Simulation summary

compound, system, theory, remark, result
a-InGaZnO (In:Ga:Zn = 2:1:3), "Zn atom (bonded to 4 O; 2.40 Å from the defect) at interstitial H (charge -1; as a hydroxyl; nearest metals Zn at 2.4 Å, Zn at 2.6 Å, In at 2.7 Å, In at 2.7 Å and Zn at 2.8 Å)", DFT (r2SCAN), "such values missed their lab check; a learned potential made the glass; it may ionize in a larger cell; metals trap two of the electrons, and in HSE06 such forms are almost never as stable as charge +1; includes a lasting rearrangement of the glass", electric quadrupole interaction constant C_Q(⁶⁷Zn) 21.3 MHz; η_Q 0.70
amorphous oxide of In and Zn in the atomic ratio 1:3, "Zn atom (bonded to 4 O at 1.90 to 2.04 Å), defect-free, quenched sample 1", HSE06 on r²SCAN geometries, such values missed their lab check; a learned potential made the glass, electric quadrupole interaction constant C_Q(⁶⁷Zn) -26.0 MHz
underdense amorphous InGaZnO₄ of density 4.75 g/cm³, "Zn atom (bonded to 4 O at 1.89 to 2.07 Å), defect-free, quenched sample 7", DFT (r2SCAN), such values missed their lab check; a learned potential made the glass, electric quadrupole interaction constant C_Q(⁶⁷Zn) 24.4 MHz; η_Q 0.55
amorphous oxide of In and Zn in the atomic ratio 1:1, "Zn atom (bonded to 4 O and 1 H; to 4 O without the defect; 1.84 Å from the defect) at interstitial H (charge -1; as H on metal; nearest metals Zn at 1.7 Å, Zn at 1.8 Å, In at 2.2 Å, Zn at 3.3 Å and Zn at 3.3 Å)", DFT (r2SCAN), "such values missed their lab check; a learned potential made the glass; usually not the lowest form at this charge; includes a lasting rearrangement of the glass; the sign means little, as η is near 1", electric quadrupole interaction constant C_Q(⁶⁷Zn) 26.4 MHz; η_Q 0.90
amorphous oxide of Ga and Zn in the atomic ratio 1:5, "Zn atom (bonded to 4 O; 3.70 Å from the defect) at an O vacancy holding two H (charge +2; as one H on metal and a hydroxyl; the missing O was bonded to 2 Ga and 1 Zn; nearest metals Ga at 1.4 Å, Zn at 1.9 Å, Ga at 2.3 Å, Zn at 3.6 Å and Zn at 3.6 Å)", DFT (r2SCAN), such values missed their lab check; a learned potential made the glass; includes a lasting rearrangement of the glass, electric quadrupole interaction constant C_Q(⁶⁷Zn) 27.9 MHz; η_Q 0.53
amorphous oxide of Ga and Zn in the atomic ratio 1:1, "Zn atom (bonded to 4 O; 3.66 Å from the defect) at an O vacancy (charge +2; the missing O was bonded to 2 Ga and 1 Zn; nearest metals Zn at 2.7 Å, Ga at 2.7 Å, Ga at 3.1 Å, Zn at 3.7 Å and Ga at 3.8 Å)", HSE06 on r²SCAN geometries, such values missed their lab check; a learned potential made the glass, electric quadrupole interaction constant C_Q(⁶⁷Zn) -12.7 MHz
amorphous Ga-Zn oxide (Ga:Zn = 1:2), "Zn atom (bonded to 5 O at 1.95 to 2.38 Å), defect-free, quenched sample 2", DFT (r2SCAN), such values missed their lab check; a learned potential made the glass, electric quadrupole interaction constant C_Q(⁶⁷Zn) 22.9 MHz; η_Q 0.31
amorphous In-Ga-Zn oxide (In:Ga:Zn = 3:1:2), "Zn atom (bonded to 4 O; to 5 O without the defect; 3.44 Å from the defect) at an O vacancy (charge +2; the missing O was bonded to 2 In and 1 Ga; nearest metals Ga at 2.4 Å, In at 2.6 Å, Ga at 3.2 Å, In at 3.3 Å and Zn at 3.4 Å)", LAK on r²SCAN geometries, such values missed their lab check; a learned potential made the glass, electric quadrupole interaction constant C_Q(⁶⁷Zn) -29.5 MHz
a-InGaZnO (In:Ga:Zn = 1:1:2), "Zn atom (bonded to 4 O; 3.59 Å from the defect) at an O vacancy holding two H (charge +2; as one H on metal and a hydroxyl; the missing O was bonded to 1 In and 3 Zn; nearest metals Zn at 2.0 Å, Zn at 2.0 Å, In at 2.1 Å, Zn at 2.4 Å and Zn at 3.6 Å)", LAK on r²SCAN geometries, such values missed their lab check; a learned potential made the glass, electric quadrupole interaction constant C_Q(⁶⁷Zn) -25.7 MHz
a-InGaZnO (In:Ga:Zn = 3:1:1), "Zn atom (bonded to 3 O; to 4 O without the defect; 1.99 Å from the defect) at an O vacancy holding one H (charge -1; as H on metal; the missing O was bonded to 2 In and 1 Zn; nearest metals Ga at 1.1 Å, Zn at 1.8 Å, Zn at 2.0 Å, In at 3.3 Å and Zn at 3.4 Å)", DFT (r2SCAN), "such values missed their lab check; a learned potential made the glass; it may ionize in a larger cell; metals trap two of the electrons, and in HSE06 such forms are almost never as stable as charge +1", electric quadrupole interaction constant C_Q(⁶⁷Zn) 36.2 MHz; η_Q 0.77
a-InGaZnO (In:Ga:Zn = 2:1:2), "Zn atom (bonded to 4 O; 3.79 Å from the defect) at an O vacancy (charge +2; the missing O was bonded to 2 In and 2 Zn; nearest metals Zn at 1.8 Å, In at 2.3 Å, Zn at 2.9 Å, In at 2.9 Å and Zn at 3.2 Å)", LAK on r²SCAN geometries, such values missed their lab check; a learned potential made the glass, electric quadrupole interaction constant C_Q(⁶⁷Zn) 19.5 MHz
a-InGaZnO (In:Ga:Zn = 2:2:1), "Zn atom (bonded to 5 O at 2.01 to 2.28 Å), defect-free, quenched sample 2", r²SCAN with semicore states, such values missed their lab check; a learned potential made the glass, electric quadrupole interaction constant C_Q(⁶⁷Zn) -15.7 MHz